Task: estimate the r2SCAN+rVV10 result for one Bi atom on a substrate-free 1H-WS₂ single layer with an isolated S vacancy in the upper atomic plane of S (remark: this method missed its lab check).
Answer: binding energy (at its deepest site, against the free atom, positive if bound) 2.62 eV, energy relative to the free atom (at the transition state for passing through) 6.85 eV, energy relative to bulk Bi (at its deepest site) -0.07 eV, energy relative to bulk Bi (at the transition state for passing through) 9.40 eV, energy relative to an adatom on the pristine sheet (at its deepest site) -2.34 eV and energy relative to an adatom on the pristine sheet (at the transition state for passing through) 7.13 eV

Q: What does r2SCAN+rVV10 give for single V atom on unsupported 1H-phase WSe₂ monolayer with one W atom removed (remark: this method missed its lab check)?
A: The binding energy (at its deepest site, against the free atom, positive if bound) is 10.72 eV, the energy relative to the free atom (at the transition state for passing through) is -4.75 eV, the energy relative to bulk V (at its deepest site) is -5.80 eV, the energy relative to bulk V (at the transition state for passing through) is 0.16 eV, the energy relative to an adatom on the pristine sheet (at its deepest site) is -9.17 eV and the energy relative to an adatom on the pristine sheet (at the transition state for passing through) is -3.21 eV.

Q: What does r2SCAN+rVV10 give for single Pt atom on suspended 1H-MoS₂ monolayer with a 21.8° 5-7 tilt grain boundary having Mo-Mo bonds (remark: this method missed its lab check)?
A: The binding energy (at its deepest site, against the free atom, positive if bound) is 5.40 eV, the energy relative to the free atom (at the transition state for passing through) is -3.80 eV, the energy relative to bulk Pt (at its deepest site) is 0.71 eV, the energy relative to bulk Pt (at the transition state for passing through) is 2.31 eV, the energy relative to an adatom on the pristine sheet (at its deepest site) is -2.28 eV and the energy relative to an adatom on the pristine sheet (at the transition state for passing through) is -0.68 eV.

Task: estimate the RPBE on r2SCAN+rVV10 geometries result for one Li atom on a free-standing pristine MoTe₂ monolayer with the trigonal prismatic 1H structure (remark: the same calculation in r2SCAN+rVV10 missed its lab check).
Answer: binding energy (at its deepest site, against the free atom, positive if bound) 1.02 eV and energy relative to the free atom (at the transition state for passing through) 0.37 eV